With r2SCAN meta-GGA, we obtain for LiBi9Si6O26 (P3) a r2SCAN-calculated ε_inf of 4.38.